Computed values

DFT-PBE predicts that Ni6GaGe [P4/mmm, #123] (m/n superlattice, m = 2, n = 2) (remark: doubtful) has a DOS within ~0.4 eV of E_F of 0.805 states/eV per atom.

PET-OMat-S (machine-learned potential) predicts that FeCoPdNi [R3m] has a formation energy of 0.1 eV/atom.

DFT-HSE06 gives a nanosheet of BiSbSeTe2 (two monolayers in the same orientation, tellurium above antimony) (remark: doubtful) an ionization potential of 5.0 eV.

PBE+D3(BJ) gives a sheet of SbNbC2 a computed direct gap E_g,dir of 1.672 eV.

DFT-r2SCAN gives Ti2Ga [P6_3/mmc, #194] a DOS within ~0.4 eV of E_F of 0.951 states/eV per atom.

DFT-PBE predicts that NaMgSb [P4/nmm] has a computed band gap of 1.1 eV.

PBE+D3(BJ) gives a nanosheet of BiSbTe3 a formation energy of -0.1 eV/atom.

rev-vdW-DF2 gives Sn2Ge2TeSSe2 [Pm, #6] (m/n superlattice, m = 1, n = 1) a density of 5.616 g cm⁻³, a mean nearest-neighbour distance of 2.667 Å, a lattice constant a of 4.459 Å, a unit-cell parameter b of 4.069 Å, a unit-cell parameter c of 11.41 Å and a conventional unit cell angle β of 90.15 degrees.

MACE-MPA-0 (machine-learned potential) predicts that monoclinic YHO2 has a mean atomic volume of 11 Å³ per atom.

SevenNet-0 (machine-learned potential) predicts that NaLiTaNbO6 [R3, #146] (m/n superlattice, m = 1, n = 1) has a formation energy of -2.6 eV/atom.

DFT-PBE gives PtAg4 [R-3m] a formation energy of 0.0 eV/atom.

DFT-r2SCAN predicts that BaLaAl4 [P6/mmm, #191] (remark: doubtful: it includes the strain energy of another functional's geometry) has a formation energy of -0.3 eV/atom.

MACE-MPA-0 (machine-learned potential) predicts that Fe2Co2NiPt [P4mm, #99] (m/n superlattice, m = 2, n = 2) has a formation energy of 0.0 eV/atom.

optB86b-vdW predicts that a nanosheet of NbOS (180°-twisted bilayer with O in the hollow position) has a DOS within ~0.2 eV of E_F of 1.199 states/eV per atom.

DFT-PBEsol gives Al2LaYO6 [R32, #155] (m/n superlattice, m = 1, n = 1) a conduction-band effective mass of 1.25 m_0.

HSE03 predicts that a sheet of Sb2SSeTe (two layers, parallel, Te over Se) has a computed direct gap E_g,dir of 0.552 eV.